Simulation summary

PET-OMat-S (machine-learned potential) gives AuTi2As3 [P-4m2, No. 115] a volume of 17.7 Å³ per atom.